DFT results

r2SCAN meta-GGA gives orthorhombic Rh₃Pt in Pmm2, no. 25 (on the lattice of PtAu3) (remark: doubtful) a phonon-limited resistivity at 300 K of 78 μΩ cm.

r2SCAN meta-GGA gives rhombohedral NbZrPb₂O₆ in R3m, no. 160 a volume of 14 Å³/atom.

DFT (PBEsol) predicts that cubic MnHf₃O in Pm-3m, no. 221 has a density of states within about 0.2 eV of the Fermi level of 0.622 states/eV per atom, a spin polarisation near the Fermi level of -14.47 %, a shear modulus (Hill average) of 84.46 GPa, a Young's modulus (Hill average) of 214.4 GPa, an elastic constant C11 of 287.0 GPa and an elastic constant C12 of 88.52 GPa.

MACE-MPA-0 (machine-learned potential) predicts that rhombohedral Cd₂Mg₂NaP₃ in R-3m, no. 166 (remark: without LO-TO splitting) has a top optical phonon of 339 cm-1.

SevenNet-0 (machine-learned potential) predicts that tetragonal AuY₄La in P4/mmm, no. 123 has a bulk modulus of 46 GPa.

MACE-MPA-0 (machine-learned potential) gives orthorhombic AgW₅ in Cmmm, no. 65 (-1% biaxial strain in the (001) plane) a lowest optical phonon at the zone centre (negative if imaginary) of 64.65 cm⁻¹.

HSE06 hybrid DFT predicts that trigonal Zn₃Cd₃SeTe₅ in P3m1, no. 156 (at 1.5 GPa) has a calculated band gap of 1.2 eV.

MACE-MPA-0 (machine-learned potential) gives tetragonal SnO₂ in I-4, no. 82 an energy of formation of -1.5 eV/atom. Experiment gives SnO2 (rutile, P42/mnm) a formation enthalpy of -138.8 kcal/mol.